DFT results

When GeB$_4$O$_7$ (Pmn2$_1$, #31) is calculated with G0W0 with spin-orbit coupling, the calculated band gap is 6.8 eV.

We ran r²SCANh on TiTaO3N (P21/c) and found that its calculated band gap is 3.3 eV.

We ran DFT-r2SCAN on Ga$_2$Tb$_4$O$_9$ (P2$_1$/c, #14) (remark: 4f levels left out) and found that its calculated band gap is 4.1 eV.

When Na$_4$SrC$_3$N$_6$ (Im$\bar{3}$m, #229) is calculated with DFT-HSE06, the calculated band gap is 4.3 eV.

When β-BBO (BaB$_2$O$_4$) is calculated with DFT-HSE06, the calculated band gap is 6.5 eV. Measurements on BaB2O4 (R3c) find a band gap of 6.24 eV (β, single crystal, 298 K, indirect, optical absorption edge).

We ran r²SCAN+U on NiB$_4$O$_7$ (Ama2, #40) and found that its calculated band gap is 4.0 eV.

We ran DFT-HSE06 on Pd2Ga2O7 (C2/m) and found that its calculated band gap is 3.1 eV.

We ran DFT-r2SCAN on Sn$_2$Se$_3$ (R$\bar{3}$, #148) and found that its calculated band gap is 0.4 eV.

We ran DFT-HSE06 on La$_2$ThGeNb$_2$O$_{12}$ (C2/c, #15) and found that its calculated band gap is 5.3 eV.

When Zn$_3$HgAg$_2$Tl$_2$As$_4$Se$_{12}$ (C2, #5) is calculated with r²SCANh, the calculated band gap is 1.8 eV.

When GaSbO$_4$ (P2$_1$/c, #14) is calculated with DFT-HSE06, the calculated band gap is 3.1 eV.

We ran DFT-HSE06 on MgTe2 (Pnnm) and found that its calculated band gap is 1.4 eV.